Computed values

compound	system	theory	remark	result
amorphous Al2O3 with 7.2 OH per nm²	reaction O-[C3H9Si]* + MoO2Cl2 → O-MoOCl2(O[C3H9Si])* at a full inhibitor layer of (dimethylamino)trimethylsilane (bound by SiMe3(NMe2) + H* → SiC3H9* + C2H7N; 2.7 per nm²), less one molecule per cell,, 1.11 nm² cell, gas at 10 Pa	transition-state theory on rev-vdW-DF2//r2SCAN+rVV10	not checked against measurements; from a constrained structure, not a true saddle; one patch of a glass that a learned potential made; the slab has a lower form; with estimated vibrations	lg(k/s⁻¹) for the reaction starting from the adsorbed state, 400 °C 0.7
[Zn(C6H6O7)(H2O)3] species in an aqueous medium	octahedral, singlet, ligand bound by 1 alcohol OH and 2 carboxyl O, protonated at carboxyl O and coordinated alcohol O; ligand, in any protonation state: citrate	B3LYP-D4/C-PCM with no outer waters	-	shortest zinc–carboxyl oxygen bond length 2.053 Å; length of the longest zinc–carboxyl oxygen bond 2.076 Å; bond length from Zn to the ligand's alcohol OH 2.141 Å; shortest Zn–O_w bond distance 2.121 Å; largest Zn–O_w bond distance 2.155 Å
one C atom in Ru(10-11) (substitutional site, top surface layer)	C relaxes off the site	BEEF-vdW on rescaled rev-vdW-DF2 geometries	the same calculation in rev-vdW-DF2 missed its lab check on pure metals	substitution energy of C for Ru (C referenced to gas-phase CH4 minus 2 H2, Ru to solid Ru) 2.01 eV; energy of the impurity at this site relative to the same kind of site 4.4 Å deep (negative means more stable here) -2.51 eV
antipolar Pbca-HfO2 with 6.25% of the host cations replaced by lanthanum and 6.25% by niobium	stress-free, one quasi-random Hf28La2Nb2O64 cell	r2SCAN+rVV10	-	mean La charge state from Bader partitioning, positive for electron loss 2.15 e; mean Hf charge state from Bader partitioning, positive for electron loss 2.73 e; mean Nb charge state from Bader partitioning, positive for electron loss 2.88 e; mean O charge state from Bader partitioning, positive for electron loss -1.35 e
(111) slab in vacuum with 5 cation layers cleaved from bulk cubic HfO2 (space group P-43m)	with 4 H2O taken up on each face per 44 Å² cell	r2SCAN+rVV10	not checked against measurements; the film left that phase as it relaxed, and what it became depends on the search; some molecules are loosely bound and turn easily; sensitive to the arrangement of H; the k-mesh can miss a band edge	ionization energy of the surface with the higher vacuum level 6.12 eV; surface ionization potential on the side where the vacuum level lies lower 5.54 eV; χ (face with higher E_vac) 1.40 eV; lower-vacuum-level-side electron affinity 0.83 eV; calculated energy band gap (counting any surface states) 4.71 eV
Cl-capped (001) face of silicon with 2×1 periodicity	band of the symmetric Ge-H stretch of GeH3 bonded to Ge (one mode per cell) at the reacting site after the step GeH4(g) + Cl* → GeH3* + HCl(g) (at a surface Ge atom next to Si), 2.4 nm² cell	r2SCAN+rVV10	the product may have lower forms	ω_harm 2157 cm^-1; anharmonic vibrational frequency in the Morse approximation 2082 cm^-1; harmonic wavenumber ν̃ of the deuterated analogue (D instead of H) 1529 cm^-1
the aqueous cleavage of the Si-Sn bond of SiH3-SnH3 (a cluster model of SiGeSn) by OH⁻	3 further explicit waters, etchant at 1 mol/L, an alternative to the lowest path found, direct path with no adduct	r2SCAN-D4/SMD//B3LYP-D4	this method missed its lab check; a structure keeps a stray imaginary mode	maximum Gibbs energy rise from the reactants or any minimum to a later transition state at 25 °C 53.2 kJ mol⁻¹
SiOCH model surface of methylated a-SiO2 (2.8 Si-CH3/nm², 1.4 OH/nm²)	reaction FC6H4NH2 → C6H5FN* + H* (by N-H scission, opening one of the surface's Si-O bonds), 1.45 nm² cell, gas at 10 Pa	transition-state theory on ωB97M-V//r2SCAN+rVV10	r2SCAN+rVV10 missed its lab check on sticking probabilities; one patch of a glass that a learned potential made; the product can fall back, so it assumes a further step that takes 1 s; the slab may have a lower form	log₁₀ of the net reaction rate per surface site (s⁻¹) at 150 °C, side reactions ignored -7.6; log₁₀ of the net reaction rate per surface site (s⁻¹) at 250 °C, side reactions ignored -8.6; log₁₀ of the net reaction rate per surface site (s⁻¹) at 350 °C, side reactions ignored -9.4; log₁₀ of the net reaction rate per surface site (s⁻¹) at 450 °C, side reactions ignored -10.0